{"compound": "an O vacancy near the interface of monoclinic HfO2(001) on amorphous SiO2", "system": "1.7 Å into the monoclinic HfO2 from interface 2, at a site bonded to 3 Hf", "method": "r2SCAN", "remark": "one site in one model; one charge is only metastable; the same calculation in HSE06 missed its lab check", "ε(0/-1) − E_VBM (monoclinic HfO2) [eV]": 4.71, "ε(0/-2) − E_VBM (monoclinic HfO2) [eV]": 4.75, "ε(-1/-2) − E_VBM (monoclinic HfO2) [eV]": 4.79}